First-principles data

copper zinc gallium telluride (CuZn$_{2}$GaTe$_{4}$) in I-42m, #121 / r²SCAN / E$_{f}$ -0.45 eV/atom
NaTiF4 in Pbcn / r²SCAN+U+rVV10 / E$_{f}$ -3.50 eV/atom
Cs$_{2}$KAsF$_{6}$ in Fm-3m, #225 / r²SCAN / E$_{f}$ -2.70 eV/atom
cobalt tin sulfide (Co$_{2}$Sn$_{3}$S$_{3}$) in R-3, #148 / r²SCAN / E$_{f}$ -0.40 eV/atom
Mn-Pd-Sn compound Mn$_{2}$Pd$_{7}$Sn$_{3}$ in I4/mmm, #139 / r²SCAN / E$_{f}$ -0.51 eV/atom
Ca-Mg-Cu compound CaMg$_{2}$Cu$_{2}$ in C2/m, #12 / r²SCAN / E$_{f}$ -0.08 eV/atom
ordered Ga$_{1.5}$Al$_{0.5}$O$_{3}$ in R-3, #148 / r²SCAN / E$_{f}$ -2.37 eV/atom
Sb$_{2}$Se$_{2}$S in Pnma, #62 / r²SCAN+rVV10 / E$_{f}$ -0.30 eV/atom
spinel magnesium thiochromite / HSE / E$_{f}$ -1.23 eV/atom
Hf-Ni-Al compound Hf$_{2}$NiAl$_{8}$ in P4/mmm, #123 / r²SCAN / E$_{f}$ -0.44 eV/atom
Ta3WMo in C2/m / r²SCAN / E$_{f}$ -0.14 eV/atom
orthorhombic silicon(IV) sulfide / r²SCAN+rVV10 / E$_{f}$ -0.75 eV/atom; vs expt.: formation enthalpy = -250.6 kJ/mol, or -0.8658 eV/atom (298 K)